Computed values

A surface Mg atom (bonded to 5 O, and to O of the adsorbate; 0.1 Å above the adsorbate-free surface's top heavy atom; one of 2 alike) beside adsorbed atomic O on clean MgO(100) (adsorbed at an areal density of 0.71/nm²) was studied in HSE06 ΔSCF on r²SCAN+rVV10 geometries (remark: its calibration, in a metal, may not carry over), where its core-level Mg 2p3/2 binding energy (from the vacuum level of the adsorbate-free surface, calibrated to one measured line) equals 54.04 eV.